crystal	symmetry	method	formation energy [eV atom⁻¹]
La6As2P3Te	C2/m	r2SCAN+rVV10	-1.86
Mg4IrAg3	P4/mmm	r2SCAN	-0.26
Ti5B2P	I4/mcm	r2SCAN	-0.86
SrAu2Sb2	P4/nmm	r2SCAN+rVV10	-0.56
Zr3N	R-3c	r2SCAN	-1.02
Pd2OF2	I41/amd	r2SCAN	-0.97
GdYCu2O2S2	P4mm	r2SCAN	-2.22
Fr2RbSbBr6	Fm-3m	r2SCAN+rVV10	-1.47
Ag2Nb3AsS6	Amm2	r2SCAN	-0.88
TaNi4Pd	F-43m	r2SCAN	-0.31
Ti2VIr	P4/mmm	r2SCAN	-0.63
Rb2NpPu2S6	C2/m	r2SCAN+rVV10	-1.93